Calculated properties

Crystal  Symmetry  System  Method  Remark  Result
monoclinic ordered Hf0.4Ti0.6N  No. 12  +2% (001) biaxial strain  PBEsol  -  strain-induced change in total energy 14.13 meV atom⁻¹; average in-plane normal stress (+ tensile, − compressive) 10.93 GPa
trigonal VTiZrN3  No. 156  -2% (11-20) biaxial strain  MACE-MPA-0 (machine-learned potential)  -  strain-induced change in total energy 11.35 meV atom⁻¹; average in-plane normal stress (+ tensile, − compressive) -9.391 GPa
rhombohedral Si7C3  No. 160  +1.5% (0001) biaxial strain  MEAM (force field)  -  strain-induced change in total energy 5.141 meV atom⁻¹; average in-plane normal stress (+ tensile, − compressive) 3.911 GPa
trigonal In6As5N  No. 157  +2.4% (0001) biaxial strain  r2SCAN  -  strain-induced change in total energy 11.49 meV atom⁻¹; average in-plane normal stress (+ tensile, − compressive) 2.989 GPa
rhombohedral In2AlScO6  No. 146  -1.5% [0001] uniaxial strain  PBEsol  -  strain-induced change in total energy 1.704 meV atom⁻¹; applied uniaxial stress (σ > 0 for tension) -2.946 GPa
HfSe2  -  2D sheet, biaxially strained in plane by +4%  PBEsol  -  strain-induced change in total energy 31.17 meV atom⁻¹; average in-plane stress (tensile positive) 2.931 N/m
CoPd3Ni2  C2/m  -4.5% uniaxial strain along [001]  SevenNet-l3i5 (machine-learned potential)  -  strain-induced change in total energy 12.45 meV atom⁻¹; applied uniaxial stress (σ > 0 for tension) -5.920 GPa
cotunnite SrF2  -  +3.6% shear, axes [001] and [010]  PET-OMat-S (machine-learned potential)  -  strain-induced change in total energy 0.340 meV atom⁻¹; shear stress component 0.209 GPa
orthorhombic Hf3SiO8  No. 71  -2.25% (100) biaxial strain  PET-OMat-S (machine-learned potential)  -  strain-induced change in total energy 14.10 meV atom⁻¹; average in-plane normal stress (+ tensile, − compressive) -8.954 GPa
tetragonal CuLaOS  No. 129  +0.5% (110) biaxial strain  PET-OMat-S (machine-learned potential)  -  strain-induced change in total energy 0.337 meV atom⁻¹; average in-plane normal stress (+ tensile, − compressive) 0.634 GPa
WS2  -  2D sheet, uniaxial strain of +3% parallel to the shortest primitive vector  Stillinger-Weber (force field)  -  strain-induced change in total energy 9.312 meV atom⁻¹; uniaxial membrane stress (negative in compression) 3.452 N/m
KSrCO3F  P-6m2  +2% biaxial strain in the (0001) plane, other dimensions held  PET-OMat-S+D3(BJ) (machine-learned potential)  -  strain-induced change in total energy 4.855 meV atom⁻¹; average in-plane normal stress (+ tensile, − compressive) 2.254 GPa
orthorhombic TiLi4O4  No. 63  +2.25% shear, axes [001] and [010]  rigid-ion Morse (force field)  -  strain-induced change in total energy 0.665 meV atom⁻¹; shear stress component 0.934 GPa
tetragonal ordered Si1.5Ge0.5C  No. 119  -3% (001) biaxial strain  PBEsol  doubtful  strain-induced change in total energy 21.07 meV atom⁻¹
ZrTi3N4  Cmmm  +3% uniaxial strain along [100]  GFN1-xTB (tight binding)  -  strain-induced change in total energy 7.099 meV atom⁻¹; applied uniaxial stress (σ > 0 for tension) 7.707 GPa
h-BN  No. 194  +3% [1-100] uniaxial strain  rev-vdW-DF2  -  strain-induced change in total energy 20.08 meV atom⁻¹; applied uniaxial stress (σ > 0 for tension) 23.65 GPa
rhombohedral ordered ZnS0.2Te0.8  No. 160  +2.4% (0001) biaxial strain  PET-OMat-S (machine-learned potential)  -  strain-induced change in total energy 9.027 meV atom⁻¹; average in-plane normal stress (+ tensile, − compressive) 2.092 GPa
In2Al2PBi3  Pmm2  +1.5% shear strain between [001] and [100]  PBE  -  strain-induced change in total energy 0.603 meV atom⁻¹; shear stress component 0.391 GPa
AuBr  P42/ncm  -1.6% biaxial strain in the (001) plane  PBE+D3(BJ)  -  strain-induced change in total energy 1.455 meV atom⁻¹; average in-plane normal stress (+ tensile, − compressive) -0.537 GPa
tetragonal Al6Ni2PtRh3  No. 99  -0.75% (001) biaxial strain  PET-OMat-S (machine-learned potential)  -  strain-induced change in total energy 0.705 meV atom⁻¹; average in-plane normal stress (+ tensile, − compressive) -1.171 GPa
trigonal Al4TeSe2S  No. 156  -0.75% (0001) biaxial strain  LDA  -  strain-induced change in total energy 0.972 meV atom⁻¹; average in-plane normal stress (+ tensile, − compressive) -0.877 GPa
fluorite-type Al2Cu  Fm-3m  -3% biaxial strain in the (001) plane  EAM (force field)  -  strain-induced change in total energy 25.61 meV atom⁻¹; average in-plane normal stress (+ tensile, − compressive) -8.586 GPa
pyrochlore In2Ge2O7  -  biaxially strained by +3.6% in the (001) plane, cell otherwise fixed  CHGNet 0.3.0 (machine-learned potential)  -  strain-induced change in total energy 32.45 meV atom⁻¹; average in-plane normal stress (+ tensile, − compressive) 12.09 GPa
monoclinic InSc2Y3N6  No. 8  -1% (001) biaxial strain  SevenNet-l3i5 (machine-learned potential)  -  strain-induced change in total energy 2.893 meV atom⁻¹; average in-plane normal stress (+ tensile, − compressive) -3.469 GPa
rhombohedral InZnScO4  No. 160  +1% (0001) biaxial strain  MACE-MPA-0+D3(BJ) (machine-learned potential)  -  strain-induced change in total energy 2.269 meV atom⁻¹; average in-plane normal stress (+ tensile, − compressive) 2.774 GPa
Sn3SiC4  P-43m  +2.4% biaxial strain in the (001) plane  PET-OMat-S (machine-learned potential)  -  strain-induced change in total energy 12.81 meV atom⁻¹; average in-plane normal stress (+ tensile, − compressive) 5.643 GPa
monoclinic Si6GeSn5  No. 8  +6.75% shear, axes [010] and [001]  PET-OMat-S (machine-learned potential)  -  strain-induced change in total energy 9.552 meV atom⁻¹; shear stress component 1.600 GPa
SnTiS4  -  2D sheet, biaxially strained in plane by +3%  MACE-MPA-0 (machine-learned potential)  -  strain-induced change in total energy 16.14 meV atom⁻¹; average in-plane stress (tensile positive) 2.159 N/m
trigonal Sn3CuAu2  No. 164  +1% [1-100] uniaxial strain  PET-OMat-S (machine-learned potential)  -  strain-induced change in total energy 0.422 meV atom⁻¹; applied uniaxial stress (σ > 0 for tension) 0.612 GPa
monoclinic ZnMg5O6  No. 12  +2.4% (001) biaxial strain  PBEsol  -  strain-induced change in total energy 9.544 meV atom⁻¹; average in-plane normal stress (+ tensile, − compressive) 6.664 GPa
2H-Si0.5Ge0.5  -  +2.4% [11-20] uniaxial strain  PET-OMAD-S (machine-learned potential)  -  strain-induced change in total energy 4.184 meV atom⁻¹; applied uniaxial stress (σ > 0 for tension) 2.650 GPa
tetragonal ordered Ta0.5Nb0.5Co3  No. 123  -0.8% (001) biaxial strain  MACE-MPA-0 (machine-learned potential)  -  strain-induced change in total energy 1.662 meV atom⁻¹; average in-plane normal stress (+ tensile, − compressive) -2.766 GPa